Crystal; Symmetry; System; Theory; Remark; Result; measured
Rh3 Sc1 Si7; R-3c; -; DFT (r2SCAN); -; formation energy per atom -0.66 eV atom⁻¹; -
Na2IrH7; Cmcm; species: H2; DFT (r2SCAN); -; "average H2 desorption energy for complete release 1.05 eV per molecule; theoretical gravimetric H2 release capacity 2.88 %"; -
Cr1 S4 V1; P2/m; -; r2SCAN+rVV10; -; cohesive energy (E_coh) 4.40 eV atom⁻¹; -
lead(II) titanate (PbTiO3); P4mm; -; vdW-DF-cx; -; formation energy per atom -2.44 eV atom⁻¹; formation enthalpy = -1198.7 kJ/mol (macedonite, 298.15 K)
chromous fluoride (CrF2); Pbca; -; r2SCANh; -; "calculated lowest direct bandgap 3.19 eV; volumetric mass density 4.06 g/cm³"; CrF2 (monoclinic, P21/c): density = 3.79 g/cm³
RbCoO2; Cmce; -; DFT (r2SCAN); -; "volumetric mass density 4.29 g/cm³; cohesive energy (E_coh) 4.23 eV atom⁻¹"; RbCoO2 (orthorhombic, Pbca): density = 4.46 g/cm³ (powder, directly measured, not X-ray density)
Mo1 Si6 V2; C222; -; DFT (r2SCAN); -; "modulus of elasticity in shear 166 GPa; Young's modulus E 390 GPa"; -
Ra9Pr4W11O48; P-4; -; DFT (r2SCAN); -; "volumetric mass density 7.31 g/cm³; energy above the lowest-energy combination of other phases 15 meV atom⁻¹"; -
Cr1 Ge1 Ti1; P-62m; treated as non-magnetic; DFT-PBE; -; "volumetric mass density 6.64 g/cm³; cohesive energy (E_coh) 4.73 eV atom⁻¹; Fermi-level density of states 1.58 per eV per atom"; -
Lu1 O3 Pm1; Cm; -; hybrid DFT (HSE06); 4f levels left out; calculated lowest direct bandgap 5.15 eV; -
Ge2 N2 Sr3; P21/m; -; DFT-PBE; -; formation energy per atom -0.66 eV atom⁻¹; -
Li2CaMnF6; R3; -; DFT-PBE; -; "largest atomic magnetic moment 4.17 Bohr magnetons; saturation magnetic polarisation J_s 0.00 T; E(lowest non-FM order) − E(FM) -20 meV per magnetic atom"; -
Fe5Ti3O12; P1; transition: Curie; r2SCAN+U fit to orders; -; MFA Curie temperature from a fit to different magnetic orderings 489 K; -
dilithium tetrafluoroberyllate (Li2BeF4); Pnma; -; r2SCAN+rVV10; -; total magnetic moment per atom 0.00 μB per atom; -
trigonal GST147; -; -; vdW-DF-cx; -; formation energy per atom -0.11 eV atom⁻¹; formation enthalpy = -135.32 kJ/mol, or -0.11687 eV/atom (layered tetradymite-like, 298 K, silver-saturated, extrapolated from 455-505 K, EMF of galvanic cells)
CsSbOF4; Imma; -; DFT (r2SCAN); -; total magnetic moment per atom 0.00 μB per atom; -